Formula & Space group & Case & Functional & Remark & Result \\
\hline
H-terminated Si(111) (apart from the reaction site) & - & band of the antisymmetric deformation of SiH3 bonded to Si (4 modes per cell) at the reacting site after the step Si2H6(g) → SiH3* + SiH3* (at two neighbouring top atoms (bare Si and bare Si)), cell area 1.2 nm² & DFT-PBEsol & not checked against measurements; the product may have lower forms; rough, from few k-points & total in-plane IR intensity per cell (both components added) 280 km/mol \\
an extra Ir atom in amorphous SiOₓ with x = 1.75 & - & mean over cells' lowest sites & DFT-r2SCAN & not checked against measurements; the glass is a bond-switching model; a charge between them is left out, as it didn't stay on the guest; inside a band & (+/3+) thermodynamic transition level above the valence band edge -0.14 eV \\
Al & Fm-3m & arsenic atoms randomly occupying aluminum lattice sites, c = 2.9/100 per lattice site, no phonons, direction-averaged & PBEsol + Kubo-Greenwood & - & ρ$_0$ 4.7 micro-ohm cm; concentration-normalised residual resistivity of the defects 1.6 μΩ cm per % of sites \\
non-crystalline In-Ga oxide of metal composition In:Ga = 1:2 & - & O atom (bonded to 3 Ga; 3.27 Å from the defect) at interstitial H (charge -1; as a hydroxyl; nearest metals Ga at 2.5 Å, Ga at 2.6 Å, In at 2.8 Å, In at 3.0 Å and In at 3.1 Å) & DFT-r2SCAN & such values missed their lab check; a learned potential made the glass; metals trap two of the electrons, and in HSE06 such forms are almost never as stable as charge +1; includes a lasting rearrangement of the glass & ¹⁷O NMR quadrupolar coupling parameter C_Q -3.26 MHz; η$_Q$ 0.62 \\
amorphous oxide with a metal composition of In:Ga:Zn = 3:2:1 & - & H on metal at an O vacancy holding one H (charge -1; with two electrons trapped on metals) & DFT-r2SCAN & such values missed their lab check, which had only other elements; a learned potential made the glass; most sites may ionize in a larger cell; some sites include a lasting rearrangement of the glass; most sites are probably less stable than at charge +1 & mean magnitude of the ²H quadrupolar coupling constant C_Q over 32 sites 0.064 MHz; minimum magnitude of the ²H quadrupolar coupling constant C_Q over 32 sites 0.023 MHz; ²H quadrupole coupling e²qQ/h (C_Q), largest magnitude among 32 sites 0.102 MHz; 1σ variation over 32 sites in the unsigned ²H NMR quadrupolar coupling C_Q 0.016 MHz; size of the quadrupole coupling C_Q of ²H, mean over the 3 sites where it's bonded to 2 Ga 0.068 MHz; size of the quadrupole coupling C_Q of ²H, mean over the 7 sites where it's bonded to 1 Ga and 1 Zn 0.077 MHz \\
gaseous Hf(OiPr) & - & name: isopropoxohafnium & binary-encounter-Bethe (BEB) theory on G0W0 levels//ωB97X-D3(BJ) & not checked against measurements & k$_{iz}$ (Maxwellian, T$_e$ = 2 eV) 3.1e-15 m³/s; k$_{iz}$ (Maxwellian, T$_e$ = 3 eV) 1.3e-14 m³/s; k$_{iz}$ (Maxwellian, T$_e$ = 5 eV) 4.7e-14 m³/s; k$_{iz}$ (Maxwellian, T$_e$ = 10 eV) 1.6e-13 m³/s \\
zinc-blende GaSb & F-43m & Ga on Sb's site, net spin 0 μB at charge 0 and 1 μB at charge -1 & HISS & the spin is unsure; such values missed their lab check & vertical optical emission energy, conduction band to defect, charge 0 before capture 0.27 eV; vertical excitation energy from the VBM to the defect level, initial charge state 0 0.81 eV \\
thermal ALD of ScSi on Sc/Si-terminated ScSi(010) (axes c < a < b) from Sc(MeCp)3, then SiH4, then H2 & - & doses: 10 Pa for 2 s then 100 Pa for 10 s then 100 Pa for 10 s, with 5 s purges & a mean-field microkinetic model on optB88-vdW//rev-vdW-DF2 (worse than guessing on published processes) & this model missed its lab check; the model has no silicide that is richer in Si; growth from the precursor alone may be false; the precursor already loosens a ligand as it lands; the model has no sink for the precursor's carbon, so any that stays limits growth; no growth of ScSi; that may be false, as this functional puts deposition too far uphill & net Sc gain per ALD cycle at a substrate temperature of 100 °C 0.00 atoms/nm² \\
h-BN & - & (N$_{\mathrm{B}}$ + Vac$_{\mathrm{B}}$) complex, at the measured lattice, charge +1, spin 1, about C2v symmetry, nucleus: N with 1 N at 1.39 Å and 2 B at 1.47 to 1.48 Å, 1.39 Å from the atom with the most spin, mean of 2 alike & DD-PBE0 on HSE06 geometries & - & a$_{iso}$(¹⁴N) -0.42 MHz; dipolar hyperfine coupling T of ¹⁴N (A∥ = A$_{iso}$ + 2T) 2.66 MHz; ¹⁴N quadrupole coupling constant e²qQ/h 3.83 MHz; net spin within the atom's Voronoi cell 0.093 electrons \\
amorphous In$_2$O$_3$ & - & In atom (bonded to 5 O; to 6 O without the defect; 2.64 Å from the defect) at an O vacancy (charge +2; the missing O was bonded to 3 In; nearest metals In at 2.2 Å, In at 2.4 Å, In at 2.6 Å, In at 3.0 Å and In at 3.4 Å) & HSE06 on r²SCAN geometries & such values missed their lab check, which had only other elements; a learned potential made the glass; the sign means little, as η is near 1 & C_Q (e²qQ/h) of ¹¹⁵In -148 MHz \\
bare (0001) face of Ru & - & one impact of a neutral 5 eV Cl atom, projectile launched perpendicular to the surface, aimed to miss top-layer ruthenium by 0.77 Å and ruthenium 2.0 Å deep by 1.30 Å, 0 K substrate, depths taken from the highest host atom, negative above it & r²SCAN molecular dynamics & one trajectory, not a mean & shortest projectile–atom distance in the 1.3 fs snapshot 3.41 Å; shortest projectile–atom distance in the 11.3 fs snapshot 2.79 Å; shortest projectile–atom distance in the 20.7 fs snapshot 2.18 Å; shortest projectile–atom distance in the 31.6 fs snapshot 1.70 Å; shortest projectile–atom distance in the 33.6 fs snapshot 1.72 Å; shortest projectile–atom distance in the 48.2 fs snapshot 2.20 Å \\
AbC AbC-stacked ZrSSe/ZrSe$_2$ heterobilayer with ZrSSe on top, ordered Se-Zr-S from the bottom & - & bottom-up stacking notation, uppercase anions, strained into a commensurate 1×1 cell & DFT (LDA) & not checked against measurements; rough, as the gap is nearly or fully closed & valence band maximum with respect to the top-surface vacuum level -5.550 eV; conduction band minimum relative to the top vacuum level -5.429 eV \\
loss of CH$_3$CH(CH$_2$)CH$_3$ from adsorbed Al(CH$_3$CH(CH$_2$)CH$_3$)F$_2$, giving AlF$_2$* + CH$_3$CH(CH$_2$)CH$_3$* on Al-terminated D023-ZrAl$_3$(110) & - & - & harmonic transition-state theory on optB88-vdW//rev-vdW-DF2 & the same calculation in rev-vdW-DF2 missed its lab check on barriers & log10 of the forward rate constant in s⁻¹ at 200 °C 6.4; log10 of the forward rate constant in s⁻¹ at 300 °C 7.6; log10 of the forward rate constant in s⁻¹ at 400 °C 8.4; base-10 logarithm of the per-site reverse rate constant in s⁻¹ at 300 °C and unit coverages 10.9; log10 of the reactive sticking coefficient at 300 °C 0.0 \\
amorphous SiO$_2$ surface carrying 4.1 × 10¹⁴ OH/cm² & - & band of the symmetric C-H stretch of CH3 bonded to O (3 modes per cell) at the reacting site after the step O-H* + Si(nPr)(OMe)3 → O-Si(OMe)3* + C3H8, cell area 1.5 nm² & r²SCAN+rVV10 & such values missed their lab check in r2SCAN+rVV10; one small patch, and a learned potential made the glass; the product may have lower forms & harmonic vibrational frequency of the band's lowest mode 3003 1/cm; max. harmonic freq. in the band 3016 1/cm; ω$_{harm}$ for an E-field along the surface normal 3015 1/cm; harmonic vibrational wavenumber for polarisation in the surface plane 3006 1/cm \\
cubic GaAs & - & (O$_{\mathrm{As}}$ + Vac$_{\mathrm{As}}$) complex, spin magnetic moments of 1 and 0 μB in charge states +1 and 0, respectively, metastable in charge state +1 & DFT-r2SCAN & one charge is never the lowest (negative U); from an extrapolated curve; such values missed their lab check & reorganization energy in charge state +1, from the optimized geometry of charge state 0 0.34 eV \\
(110)-oriented tungsten with 10.6 × 10¹⁴ chlorine atoms/cm² added to its bare surface & - & recoil ejection of WCl from the surface, individual trajectory after a 10.86 eV surface-normal kick toward the vacuum on WCl as a whole, linked to the slab by 10 W–W bonds, its W located 2.38 Å below the uppermost atom, 0.85 nm² cell at 0 K & r²SCAN molecular dynamics & - & maximum attractive force on the departing WCl 4.52 eV/Å; height gain of the WCl at peak restoring force 1.38 Å; angle of departure from the surface normal as the recoiling WCl comes clear 0 deg; E$_{trans}$,∥(WCl) on clearing the surface 0.00 eV; internal (rotational + vibrational) kinetic energy of the ejected WCl as it comes clear 0.02 eV; total kinetic energy of the slab atoms at the moment the WCl comes clear 1.05 eV \\
non-crystalline In-Zn oxide of metal composition In:Zn = 1:5 & - & Zn atom (bonded to 4 O; 2.38 Å from the defect) at interstitial H (charge +1; as a hydroxyl; nearest metals Zn at 2.3 Å, Zn at 2.4 Å, Zn at 2.5 Å, Zn at 2.5 Å and Zn at 2.8 Å) & LAK on r²SCAN geometries & such values missed their lab check; a learned potential made the glass & electric quadrupole interaction constant C_Q(⁶⁷Zn) 21.5 MHz \\
rearranged form of bare monoclinic HfO2(001), then modified (added HCl: 8.5 per nm²) & - & recoil ejection of HCl from the surface, kick along the outward normal to the group HCl as a whole, which has no covalent bonds to the surface and whose Cl is outermost, 1.06 nm² cell at 0 K & DFT-r2SCAN & on a coarse k-mesh that may miss the band edges & computed band-gap energy of the slab before the impulse is applied 3.94 eV \\
β-Ga$_2$O$_3$ & C2/m & (Ca$_{\mathrm{Ga}}$ + Vac$_{\mathrm{Ga}}$) complex, first Ga site 4-coordinate by O, mean 1.84 Å, second Ga site 4-coordinate by O, mean 1.84 Å, spin-only moments 3 μB (charge +3) and 4 μB (charge +2) & DFT-HSE06 & it has rearranged away from the named sites; the same atoms are lower as another defect; the spin is unsure; one charge is never the lowest (negative U); one vibration describes it poorly; such values missed their lab check & effective phonon energy ħΩ in charge state +3, along the +3/+2 configuration coordinate 91 meV; effective phonon energy ħΩ in charge state +2, along the +3/+2 configuration coordinate 28 meV \\
interstitial H in amorphous In-Hf-Zn oxide (In:Hf:Zn = 3:1:2) & - & 145-atom sample no. 3, Fermi level at the conduction band minimum, against ½H2 & DD-PBE0 & a learned potential made the glass; the activation energy is too high, to judge by measurements on In-Ga-Zn oxides & E$_f$ + E$_m$ (lowest formation energy, long-range migration barrier), q = +1 0.65 eV \\
alpha-Al$_2$O$_3$ & R-3c & (Mg$_{\mathrm{Al}}$ + Zr$_{\mathrm{Al}}$) complex, charge -1, spin 1/2, about C1 symmetry, nucleus: Zr with 6 O at 1.97 to 2.21 Å, part of the defect and with the most spin & DD-PBE0 on HSE06 geometries & hardly checked against measurements for such a metal; the orbital term is left out, and may be large; the isotropic part lacks core polarization & ⁹¹Zr anisotropic hyperfine coupling constant b (A∥ = a + 2b) 27.0 MHz \\
gas-phase ion-pair formation e⁻ + Mn(OH)(hfac) → Mn(OH)⁺ + hfac⁻ + e⁻ & - & hfac: hexafluoroacetylacetonato & B2GP-PLYP-D3(BJ)//ωB97X-D3(BJ) & not checked against measurements & thermochemical onset at 0 K 8.17 eV \\
perovskite phase of BaSnO$_3$ & - & (111) layer biaxially strained by 0%, R-3c space group, pseudocubic axes a, b, c sorted from shortest to longest & DFT-PBEsol & the same calculation in r2SCAN+rVV10 missed its lab check; its symmetry isn't settled; the gap is narrow, which makes responses unsure; r2SCAN+rVV10 missed a lab check of how strain shifts anatase's soft mode & soft-mode fraction of the ionic dielectric constant along a 0.37; relative contribution of the soft mode to the lattice dielectric constant along b 0.37; soft-mode share of the c-axis lattice permittivity 0.37 \\
TiAl & P4/mmm & L1_0 structure, uniaxial compression along [110], other stresses relaxed & DFT-r2SCAN & - & elastic modulus E in the small-strain limit 169 GPa \\
reactant complex of the gas-phase protolysis Si(CH3)3(N(CH3)2) + CH3C(O)OH → Si(CH3)3(OC(CH3)(O)) + HN(CH3)2 & - & spin singlet & PBE0-D3(BJ)//ωB97X-D3(BJ) & not checked against measurements & enthalpy change from the free reactants at 298 K -47.2 kJ/mol \\
amorphous In-Ga-Zn oxide (In:Ga:Zn = 3:1:2) & - & O atom (bonded to 1 In and 2 Ga; 3.21 Å from the defect) at an O vacancy (charge 0; the missing O was bonded to 1 In and 2 Zn; nearest metals Zn at 1.7 Å, Zn at 1.8 Å, In at 1.8 Å, In at 3.2 Å and Ga at 3.5 Å) & LAK on r²SCAN geometries & such values missed their lab check; a learned potential made the glass & ¹⁷O NMR quadrupolar coupling parameter C_Q 4.85 MHz \\
wurtzite BeO & - & Er$_{\mathrm{Be}}$ & DFT-HSE06 & a charge may not be stable; the host's gap may be too narrow; this method missed its lab check; 4f levels left out & (2-/-) thermodynamic transition level above the valence band edge 8.56 eV; (2-/-) thermodynamic transition level below the conduction band edge 1.01 eV; (3-/2-) thermodynamic transition level above the valence band edge 8.70 eV; (3-/2-) thermodynamic transition level below the conduction band edge 0.87 eV \\
[V(C$_2$H$_4$O$_2$)(OH)(H$_2$O)$_4$]²⁺ in aqueous solution & - & octahedral, triplet, ligand bound by 1 carboxyl O, protonated at carboxyl O; ligand, in any protonation state: acetate & ωB97M-V/SMD//B3LYP-D4 with no outer waters & - & partial charge on V from IAO population analysis 1.51 e; q$_{IAO}$(OAc) 0.10 e; mean IAO charge of the aqua ligands 0.19 e; IAO charge on the hydroxide ligand -0.39 e; IAO charge on the most positive H 0.449 e; N$_α$ − N$_β$ on V 1.99 \\
the reaction O2* → 2 O* on Rh(211) precovered with 1.7 acac per nm² & - & 1.78 nm² cell, acac: acetylacetonate & RPBE//rev-vdW-DF2 & any barrier to entering the layer is left out & apparent activation energy relative to the gas-phase reactant -1.47 eV \\
C & Fd-3m & Rh on C's site, charge 0, spin 1/2, about C3v symmetry, nucleus: C with 4 C at 1.48 to 1.55 Å, 4.34 Å from the atom with the most spin, mean of 3 alike & DD-PBE0 on HSE06 geometries & - & isotropic HFCC for ¹³C 11.0 MHz; axial component b of the carbon-13 hyperfine tensor (A∥ = a + 2b) 1.57 MHz; net spin within the atom's Voronoi cell 0.017 electrons \\
InP (F-43m) with Hg replacing 3.12% of the In atoms (6.1×10²⁰ cm⁻³) & - & charge-neutral periodic doping, cell fixed to the undoped r2SCAN+rVV10 lattice, dopant site symmetry -43m & DFT-r2SCAN & not checked against measurements & avg. NN bond length at the Hg atom 2.549 Å; magnitude of the Hg off-centring from the lattice site 0.00 Å; mean bond distance between the atom to be replaced and its first neighbours in the perfect host crystal 2.549 Å \\
Ir(111) (clean) & - & band of the antisymmetric C-H stretch of CH2 bonded to two C (2 modes per cell) at the reacting site after the step Ru(EtCp)2 → C14H17Ru* + H* (Ru(EtCp)2 dissociates at a C-H bond of an ethyl's CH3), cell area 1.0 nm² & rev-vdW-DF2 & not checked against measurements; the product may have lower forms & infrared intensity per cell for polarization perpendicular to the surface 2.8 km/mol \\